{"compound": "ordered Mg₀.₂₅Zn₀.₇₅O", "space_group": "#65", "system": "point defect Sn_Zn (site 2 of 2), 1 out of 12", "method": "vdW-DF2", "remark": "doubtful: it includes the strain energy of another functional's geometry", "substitution energy [eV]": 2.2}
{"compound": "K₂Cu₂Si₃C", "space_group": "#107", "method": "rVV10", "hole mass (harmonic mean over directions) [m_e]": 0.714}
{"compound": "Ir₂Ni₈Zn", "space_group": "#12", "system": "point defect Pt_Ir, 1 out of 6", "method": "PET-OMat-S (machine-learned potential)", "substitution energy [eV]": -0.1}
{"compound": "K2NaZnF6", "space_group": "Fm-3m", "method": "HSE06 hybrid DFT", "computed band gap [eV]": 0.0}
{"compound": "BaAs₃(001) slab", "space_group": "#14", "system": "8.5-Å-thick slab", "method": "r2SCAN meta-GGA", "surface energy [J/m²]": 0.5}
{"compound": "vysotskite (PdS)", "system": "point defect Cd_Pd (site 2 of 3), 1 out of 16", "method": "DFT (PBEsol)", "substitution energy [eV]": 0.3}
{"compound": "MnFe₃(0001) slab", "space_group": "#194", "system": "7.8-Å-thick slab", "method": "DFT (PBEsol)", "remark": "doubtful", "surface energy [J/m²]": 3.2}
{"compound": "YCo2Ge2", "space_group": "P4/nmm", "method": "SG4", "volume [Å³ per atom]": 15}